Task: estimate the r2SCAN result for 10^17 cm⁻³ Al-doped 4H-SiC from growth at 1600 °C and anion share 0.7.
Answer: log10 of the holes per cm³ 16.73 and supersaturation -1.74 eV